First-principles data

Task: estimate the DFT-HSE06 result for F on O's site in HfZrO4 in Pc (polar orthorhombic phase, Hf and Zr in alternate (001) planes, charge 0, spin 1/2, on the O site with 1 Hf and 2 Zr at a mean 2.11 Å, about C1 symmetry, nucleus: Zr with 6 O at 2.11 to 2.39 Å and 1 F at 2.20 Å, with the most spin) (remark: hardly checked against measurements for such a metal; much of the isotropic part may be the PAW potential's error; the isotropic part is numerically unsure by about 3 MHz; the orbital term is left out, and may be large; the isotropic part lacks core polarization).
Answer: isotropic ⁹¹Zr hyperfine coupling a 88.7 MHz

Task: estimate the transition-state theory on ωB97M(2)//PBE0-D3(BJ) result for the gas-phase reaction VO(OiPr)3 → V(O)H(OiPr)2 + Me2CO (remark: not checked against measurements).
Answer: log10 of the high-pressure rate constant in s⁻¹ (200 °C) -7.8, log10 of the high-pressure rate constant in s⁻¹ (300 °C) -3.9 and log10 of the high-pressure rate constant in s⁻¹ (400 °C) -1.1

Task: estimate the ωB97M-V//ωB97X-D3(BJ) result for CoHF<sub>2</sub>⁻(g) → CoF<sub>2</sub>(g) + H⁻(g) (remark: not checked against measurements).
Answer: dissociation energy at 0 K 3.42 eV

Q: What does r²SCAN-D4//ωB97X-D3(BJ) give for the gas-phase dissociative ionization e⁻ + HfI(NMe2)2 → HfI(NMe2)⁺ + NMe2 + 2 e⁻ (remark: not checked against measurements)?
A: The thermochemical threshold energy at 0 K is 10.30 eV.

Task: estimate the DFT (LDA) result for polar orthorhombic ZrO<sub>2</sub> with Ti substituting for 6.25% of the cations ((111) layer strained biaxially by -3%, random alloy modelled by a single Zr<sub>30</sub>Ti<sub>2</sub>O<sub>64</sub> SQS, no domain walls, long axis as 1 and polarization direction as 3, fluorite taken as the nonpolar reference) (remark: not checked against measurements).
Answer: piezoelectric constant e33 -3.00 C/m², piezoelectric constant e31 -1.04 C/m², piezoelectric constant e32 -2.29 C/m², piezoelectric constant e15 -0.15 C/m² and piezoelectric constant e24 0.87 C/m²

Task: estimate the PBEsol on r²SCAN+rVV10 geometries result for a freestanding (101)-oriented tetragonal HfO<sub>2</sub> (P42/nmc) thin film with a thickness of 6 cation layers (Miller indices referred to a 3.6 × 3.6 × 5.2 Å cell, 2 H<sub>2</sub>O adsorbed per 45 Å² surface cell on each side) (remark: not checked against measurements).
Answer: energy relative to the bulk monoclinic (P21/c) phase and free H2O at 0 K 178.5 meV per cation and energy of the crystal that it was cut from relative to the bulk monoclinic (P21/c) phase 134.8 meV per cation

Q: What does r²SCAN+rVV10 give for H2 adsorbed on amorphous Al<sub>2</sub>O<sub>3</sub> at a coverage of 7.2 OH/nm² after conversion of one O-H* site to O-Mo(NᵗBu)₂(NMe₂)* by Mo(NᵗBu)₂(NMe₂)₂ with release of HNMe₂ (A = 2.22 nm² per cell) (remark: one patch of a glass that a learned potential made; the precursor's own reaction is doubtful; the slab has a lower form)?
A: The change in the cell's dipole moment on adsorption (positive if its positive end points outward) is 0.02 e Å, the zero-point correction to the adsorption energy is 0.07 eV and the harmonic entropy of adsorption (250 °C, 1 bar) is -76 J/(mol K).

Task: estimate the RPBE//rev-vdW-DF2 result for BN(C(CH<sub>3</sub>)(NCH<sub>3</sub>))(CH<sub>3</sub>)* → Me-amd* + B* on Ru(10-11) (Me-amd: N,N'-dimethylacetamidinate).
Answer: activation barrier from the adsorbed reactant 1.39 eV

Q: What does r²SCAN+rVV10 give for the reaction O-SiH(NMe2)2* + H2O + H2O → O-SiH(NMe2)(OH)* + HNMe2 + H2O (co-reactant's ligand exchange; following O-H* + SiH(NMe2)3 → O-SiH(NMe2)2* + HNMe2; the grafted Si is bonded to one O of the surface) on α-cristobalite SiO2(101) with 4.9 single silanols per nm² (1.63 nm² cell)?
A: The length of the new Si-O bond in the product is 1.63 Å.

Q: What does r²SCAN+rVV10 give for the band of the rock of CH3 bonded to C (mixed with the rock of CH3 bonded to N; rock of CH2 bonded to C and N; the highest in wavenumber of 4 such; one mode per cell) at the reacting site after the step Hf(NEtMe)4 → Hf(NEtMe)3* + NEtMe* on unpassivated Si(100) reconstructed into asymmetric dimers with p(2×2) periodicity (in-plane cell area of 1.2 nm²) (remark: the product may have lower forms)?
A: The harmonic wavenumber is 1227 cm-1.

Q: What does r²SCAN+rVV10 give for a free-standing (100) film of 8 cation layers cut from rock salt (Fm-3m) MgO (2×2 cell, with 5 H2O taken up on each face per 35 Å² cell) (remark: not checked against measurements)?
A: The effective coordination number in cation layer 1 (counted from the surface, mean of both faces) is 5.9, the effective coordination number in cation layer 2 (counted from the surface, mean of both faces) is 5.9, the effective coordination number in cation layer 3 (counted from the surface, mean of both faces) is 6.0 and the effective coordination number in cation layer 4 (counted from the surface, mean of both faces) is 6.0.

Q: What does RPBE give for N at the coincidence interface of Ir(111) with N-terminated wurtzite AlN(000-1) (Γ = 1/0.77 atoms/nm², 4:3 interface supercell, twisted by 30°, AlN lattice strained 1% and 1%) (remark: the same calculation in r2SCAN missed its lab check; an idealized interface, with no sites tried inside the AlN; includes a transfer of charge that parted faces wouldn't have)?
A: The Rice-Wang change in the work of separation per solute atom (negative if embrittling) (solute on the AlN fracture surface) is -2.09 eV.

Task: estimate the r²SCAN+rVV10 result for P21/c monoclinic HfO<sub>2</sub> doped with Zr on 50% of cation sites, dopants filling adjacent cation planes in turn, planes normal to b of the polar phase (Hf<sub>16</sub>Zr<sub>16</sub>O<sub>64</sub> supercell, zero stress).
Answer: shortest edge of the pseudocubic cell 5.110 Å, middle edge of the pseudocubic cell 5.208 Å and longest edge of the pseudocubic cell 5.275 Å

Task: estimate the DFT-r2SCAN result for P6_3mc GaN with a substitutional S_N concentration of 6.1×10²⁰ cm⁻³ (1.39% of N sites) (non-SOC calculation, ordered array of neutral impurities, host at its undoped r2SCAN lattice constants) (remark: not checked against measurements).
Answer: shift of the valence band edge on doping (aligned at the host's cores) -0.023 eV, spectral weight kept by the valence band edge 99 %, share of the valence band edge on S 0.5 %, shift of the conduction band edge on doping (aligned at the host's cores) -0.009 eV, spectral weight kept by the conduction band edge 99 % and share of the conduction band edge on S 0.5 %

Q: What does HSE06 ΔSCF on r²SCAN+rVV10 geometries give for a C atom (in C2H5S; bonded to 2 H, C and S) of the adsorbed product of the step OH* + EtSH → SEt* + H2O on hydroxylated wz-ZnO(0001) (5.6 μ-OH nm⁻²) (adsorbate coverage of 0.92 per nm²) (remark: not checked against measurements; the slab has an unscreened polarization field; the product may have lower forms)?
A: The core-level C 1s binding-energy shift (relative to C bonded to 2 H, C and S in gaseous EtSH) is -2.63 eV.

Q: What does DFT-r2SCAN give for interstitial hydrogen paired with interstitial hydrogen in rutile titanium(IV) oxide in P4<sub>2</sub>/mnm, no. 136 (in the q = +2 charge state) (remark: such values missed their lab check)?
A: The initial-state O 1s binding-energy shift from the perfect crystal (one atom 0.9 Å from the defect's centre) is 0.71 eV, the initial-state O 1s binding-energy shift from the perfect crystal (one atom 2.1 Å from the defect's centre) is 0.82 eV, the initial-state O 1s binding-energy shift from the perfect crystal (one atom 2.2 Å from the defect's centre) is 0.05 eV, the initial-state O 1s binding-energy shift from the perfect crystal (one atom 2.3 Å from the defect's centre) is -0.03 eV, the initial-state O 1s binding-energy shift from the perfect crystal (one atom 2.6 Å from the defect's centre) is -0.06 eV and the initial-state O 1s binding-energy shift from the perfect crystal (one atom 2.8 Å from the defect's centre) is 0.15 eV.